DFT results

Calculations on the transition structure for gas-phase silyl-group transfer between Mo(CH2CHCH2)4 and Si2H6 to form Mo(CH2CHCH2)3(SiH3) and SiH3CH2CHCH2 (on the singlet potential energy surface) with ωB97X-D3(BJ) yield a r_Si–C (forming bond) of 2.13 Å and a Mayer bond order of the forming Si-C bond of 0.58.

Calculations on the gas-phase protolysis SiHCl(CH3)2 + H2 → SiH2ClCH3 + CH4 with ωB97X-D3(BJ) yield a bond length r(Si–C) (reactant 1, reacting bond) of 1.86 Å, a Mayer bond order of the reacting Si-C bond in the first reactant of 1.13, a first reactant's Hirshfeld charge on silicon of 0.37 e, a d(H–H) of the reacting bond in the second reactant of 0.76 Å and an order of the reacting hydrogen-hydrogen bond in the second reactant from Mayer analysis of 1.00.